DFT results

Within DD-PBE0 on HSE06 geometries, the Mg-Li pair (Mg_Al–Li_Al) in AlN (charge -1, spin 1, about Cs symmetry, nucleus: Mg with 4 N at 2.01 to 2.05 Å, part of the defect, 2.02 Å from the atom with the most spin) (remark: the isotropic part lacks core polarization) is found to have an isotropic hyperfine constant a(²⁵Mg) of 1.75 MHz and an axial component b of the ²⁵Mg hyperfine tensor (A∥ = A_iso + 2b) of -0.31 MHz.